First-principles data

Crystal & Space group & System & Method & Result \\
\hline
TaMoNiAl & F$\bar{4}$3m & (110) facet, d$_{slab}$ = 10.8 Å & r²SCAN & average nearest-neighbor distance 2.597 Å; separation of the film's two opposite outermost atomic planes 8.839 Å; shortest interatomic distance 2.516 Å \\
Ta$_6$Ru$_7$ & R$\bar{3}$m & (10$\bar{1}$1) facet, d$_{slab}$ = 4.4 Å & r²SCAN & average nearest-neighbor distance 2.528 Å; separation of the film's two opposite outermost atomic planes 3.500 Å; shortest interatomic distance 2.495 Å \\
NiAg$_8$ & I4/mmm & (110) facet, d$_{slab}$ = 12.0 Å & r²SCAN & average nearest-neighbor distance 2.782 Å; separation of the film's two opposite outermost atomic planes 9.990 Å; shortest interatomic distance 2.763 Å \\
HfSnPtSe$_6$ & R3 & sheet, number of layers: 1 & r2SCAN+D3(BJ) & average nearest-neighbor distance 2.568 Å; z$_{max}$ − z$_{min}$ of the atomic positions 3.042 Å; a 6.466 Å \\